tungsten sulfide WS2 (No. 194), 2H polytype, [0001] uniaxial tension, all other stress components zero / r2SCAN+rVV10 / gap between the layers (at 0% tensile strain) 3.117 Å / gap between the layers (at 1% tensile strain) 3.177 Å / gap between the layers (at 2.5% tensile strain) 3.268 Å / gap between the layers (at 5% tensile strain) 3.421 Å / gap between the layers (at 7.5% tensile strain) 3.575 Å / gap between the layers (at 8.8% tensile strain) 3.653 Å